According to RPA@r2SCAN, InKSi [P-6m2, no. 187] has a formation enthalpy of -0.02 eV atom⁻¹.
At the r²SCAN level, Al2NP [P3m1, no. 156] shows a formation enthalpy of -0.87 eV atom⁻¹.